First-principles data

MnO6Sr2U (No. 225) by EV93 (remark: doubtful) → calculated VBM–CBM gap 0.00 eV
BeGeHgSe4 (No. 82) by r²SCAN → calculated VBM–CBM gap 1.22 eV
LaTiNbO6 (P-31c) by WC → calculated VBM–CBM gap 3.49 eV
Ba2CuLiO4 (No. 123) by HSE → calculated VBM–CBM gap 1.83 eV
Ba2OSb2Sr2 (No. 139) by r²SCAN → calculated VBM–CBM gap 0.88 eV
Al2B2GaP5 (No. 160) by r²SCAN → calculated VBM–CBM gap 1.04 eV
Bi3LiNa2S8Zr (No. 12) by HSE → calculated VBM–CBM gap 2.50 eV
Ge4NiPt7 (No. 12), constrained to the Co7NiGe4 lattice by GGA-PBEsol → calculated VBM–CBM gap 0.00 eV
Au4GeK4Sn (No. 5) by GGA-PBEsol → calculated VBM–CBM gap 0.00 eV
InNZr3 (No. 221), -1% axial strain in the [001] direction by HSE → calculated VBM–CBM gap 0.00 eV
BaAgZn6 (P4/mmm) by SOGGA → calculated VBM–CBM gap 0.00 eV
TlY3 (No. 221) by HISS → calculated VBM–CBM gap 0.00 eV
C8H7BrO2 (No. 2), (001) plane strained biaxially by +2% by HSE06+D3(BJ) → calculated VBM–CBM gap 3.46 eV
antifluorite Rb2O (Fm-3m), at 1.5 GPa by evGW@r2SCAN → calculated VBM–CBM gap 3.70 eV
Sb3Ga3P2As4 (P3m1) by r²SCAN (remark: doubtful: it relaxed to a cell whose proportions differ from the given one's by over 8%) → calculated VBM–CBM gap 0.00 eV
Sc4Se5Te (No. 5) by GW (G0W0 from HSE06) → calculated VBM–CBM gap 2.17 eV